Calculations on Co4CuAg (P4/mmm) with WC yield an average DOS within approximately ±0.2 eV of the Fermi level of 0.938 states/eV per atom, a DOS spin polarization near EF of -62.82 % and a largest on-site spin moment of 1.650 μB.
With TPSS, we obtain for Cd2OSe (P4/nmm) a theoretical E_gap of 0.00 eV.
Calculations on Li2Si3O7 (Pbcm) (under uniaxial strain of +1.6% in the [100] direction) with HSE06 hybrid DFT yield a me* of 0.55 m0.
Calculations on ZrOTe (P63mc) with GGA-PBEsol yield an average DOS within approximately ±0.2 eV of the Fermi level of 0.292 states/eV per atom.